Calculated properties

When NbTa2K3Se9 in P4/mmm is calculated with PBEsol, the N(E) within ~0.4 eV of EF is 0.410 states/eV per atom. We ran PBE on Hg3Ag7HfCa in Pm and found that its N(E) within ~0.4 eV of EF is 0.429 states/eV per atom. When W2TiCN2 in P3m1 (under 2 GPa) is calculated with LDA, the N(E) within ~0.4 eV of EF is 0.496 states/eV per atom. When Co8WNb2Ta in R3m (↑↓↑↓ spin stacking of (11-20) planes) is calculated with PBE, the N(E) within ~0.4 eV of EF is 1.582 states/eV per atom, the largest atomic spin magnetic moment is 0.000 μ_B and the E − E(FM start) is 1.58 meV per Co atom. We ran rev-vdW-DF2 on W3TaS8 in Pmm2 ((010) biaxial strain, ε = -1%) and found that its N(E) within ~0.4 eV of EF is 0.271 states/eV per atom, its strain energy is 3.534 meV per atom and its mean in-plane stress (negative in compression) is -2.969 GPa. When InGe2TaTe8 in Cm (+1.5% axial strain along [010] at fixed cross-section) is calculated with rev-vdW-DF2, the N(E) within ~0.4 eV of EF is 0.360 states/eV per atom, the strain energy is 1.130 meV per atom and the uniaxial stress (tension positive) is 0.930 GPa. We ran WC on YBCO (YBa2Cu3O7) (remark: doubtful) and found that its N(E) within ~0.4 eV of EF is 0.344 states/eV per atom. We ran r2SCAN on Pd4SiGe3 in P2_1/m (under 12 GPa) and found that its N(E) within ~0.4 eV of EF is 0.248 states/eV per atom. We ran PBE+D3(BJ) on Hf4Se5Te3 in Cm (Cm ordered phase, 46% dissimilar pairs) and found that its N(E) within ~0.4 eV of EF is 0.184 states/eV per atom and its energy per atom referenced to the Cm-ordered phase with 33% unlike pairs is 1.366 meV per atom. We ran PBE on NbWMo2S8 in Pmm2 (-1% uniaxial strain along [100]) (remark: doubtful) and found that its N(E) within ~0.4 eV of EF is 0.230 states/eV per atom. When CrTa5C3N3 in Imm2 is calculated with PBEsol, the N(E) within ~0.4 eV of EF is 0.287 states/eV per atom. We ran PBE on NbTaN2 in P-6 and found that its N(E) within ~0.4 eV of EF is 0.130 states/eV per atom. We ran r2SCAN on TaSi3C4 in P3m1 (under uniaxial strain of +1.5% in the [11-20] direction) and found that its N(E) within ~0.4 eV of EF is 0.132 states/eV per atom, its strain energy is 3.066 meV per atom and its uniaxial stress (tension positive) is 5.913 GPa. When α-Ti3C2Al is calculated with WC, the N(E) within ~0.4 eV of EF is 0.319 states/eV per atom. We ran PBE on InZnMg14 in Amm2 and found that its N(E) within ~0.4 eV of EF is 0.379 states/eV per atom. We ran PBE on TiPd6Ge3Si3 in P3m1 (on the lattice of TiCo6Ge3Si3) and found that its N(E) within ~0.4 eV of EF is 0.430 states/eV per atom, its electron spin polarization in an energy window around EF is 0.07 % and its largest atomic spin magnetic moment is 0.272 μ_B.